Computed values

According to PBE+D3(BJ), a sheet of Sb2SSeTe (+1.5% biaxial strain in its plane) has a lowest optical phonon at the zone centre (negative if imaginary) of 46.69 cm⁻¹.